Within r²SCAN, the (001) surface of AgMg8Hg7Te16 [P-4] is found to have a surface energy per unit area of 0.31 J m-2.
Within r²SCAN, the (110) surface of CaCu5V2O12 [Pn-3] is found to have a surface energy per unit area of 0.87 J m-2.
The (031) surface of WPt2 [Immm] was studied in GGA-PBEsol, where its surface energy per unit area equals 2.70 J m-2.
The (111) surface of Ni6CuGe [Fm-3m] was studied in r²SCAN, where its surface energy per unit area equals 1.81 J m-2.